HSE06 on r2SCAN geometries predicts that an O atom (bonded to 1 In and 3 Zn; 3.48 Å from the defect) at an O vacancy (charge 0; the missing O was bonded to 3 In; nearest metals In at 1.3 Å, In at 1.9 Å, In at 2.6 Å, In at 3.6 Å and Zn at 3.8 Å) in a-In–Ga–Zn–O with cation ratio In:Ga:Zn = 3:1:2 (remark: such values missed their lab check; a learned potential made the glass) has a quadrupole coupling C_Q of ¹⁷O of 1.58 MHz.